DFT results

We ran DFT-PBEsol on the (100) surface of BaZn2AlSn (I4mm) (9.2 Å film) and found that its density of states within about 0.2 eV of the Fermi energy is 0.453 states/eV per atom. When a (100)-oriented RuPt4Pd3 surface (I4/mmm) (3.9 Å film) is calculated with DFT-r2SCAN, the density of states within about 0.2 eV of the Fermi energy is 1.591 states/eV per atom. When InBiS2 (P2_1/m) is calculated with SG4, the density of states within about 0.2 eV of the Fermi energy is 0.154 states/eV per atom. We ran DFT-PBEsol on a (110)-oriented Pt5NiCu4 surface (P4/mmm) (5.8 Å film) (remark: doubtful) and found that its density of states within about 0.2 eV of the Fermi energy is 1.225 states/eV per atom.